YB2C2 (001) surface (space group P4/mbm, #127); RPA, on RPBE's structures; RPA adsorption energy of CO -1.81 eV
Ta4AlGe (space group I422), (112) surface; RPA, on RPBE's structures; RPA adsorption energy of CO -1.82 eV
Hf3Pd2In3 (10-10) surface (space group P-62m, #189); RPA, on RPBE's structures; RPA adsorption energy of CO -1.80 eV
TiNbC2 (10-14) surface (space group R-3m, #166), sites: 2; the study of adsorption in the RPA (on RPBE's orbitals and r2SCAN's structures); RPA adsorption energy of CO -0.52 eV
chalcopyrite silver aluminum telluride (110) surface, sites: 1; the study of adsorption in the RPA (on RPBE's orbitals and r2SCAN+rVV10's structures); RPA adsorption energy of CO -0.24 eV
Ti2W2C3 (0001) surface (space group R-3m, #166), sites: 2; RPA, on RPBE's structures; RPA adsorption energy of CO -1.77 eV
Re3Ni (0001) surface (space group P6_3/mmc, #194); RPA, on RPBE's structures; RPA adsorption energy of CO -1.49 eV
ZrNiGa (10-11) surface (space group P-62m, #189); RPA, on RPBE's structures; RPA adsorption energy of CO -2.46 eV
CaIr2GaSi (space group P4/nmm), (001) surface; RPA, on RPBE's structures; RPA adsorption energy of CO -1.53 eV
CaPtGa3 (space group I4mm), (112) surface; RPA, on RPBE's structures; RPA adsorption energy of CO -0.71 eV
PrThRh2 (001) surface (space group Amm2, #38); RPA, on RPBE's structures; RPA adsorption energy of CO -1.38 eV